Calculated properties

HSE06 run on O-vacancy defect near the interface of an amorphous La2O3 film on amorphous SiO2, d = 1.6 Å from interface 1 into a-SiO2, local coordination 2 × Si (remark: one site in one model; a metastable level; the defect moves or rebonds away from this site; a nearby site is lower; a lower state of another sort isn't counted; not converged with the cell's size; this method missed its lab check) finished: +2/+1 trap level above the valence band edge of amorphous La2O3 = 4.34 eV, separation between the amorphous La2O3 conduction-band edge and the +2/+1 trap level, EC − Et = 0.38 eV, +2/+1 trap level above the valence band edge of amorphous SiO2 = 6.38 eV, separation between the amorphous SiO2 conduction-band edge and the +2/+1 trap level, EC − Et = 1.09 eV